Ca2Zn5Si [Cmcm] by RPBE -> DFT-RPBE CO adsorption energy -0.77 eV